(110) face of RuAl with no adsorbed species, recoil ejection of Al from the surface, kick along the outward normal to the Al atom, which has 6 Al-Ru and 4 Al-Al bonds to the surface and lies 0.01 Å below the highest atom, 1.00 nm² cell at 0 K
functional: r2SCAN
mean length of its Al-Ru bonds to the surface (before the kick): 2.58 Å
mean length of its Al-Al bonds to the surface (before the kick): 2.98 Å
Bader charge on the kicked Al atom before the kick: 1.64 e
mean Bader charge ⟨q_Al⟩ of its bonding partners before the recoil: 1.85 e
mean Bader charge ⟨q_Ru⟩ of its bonding partners before the recoil: -1.82 e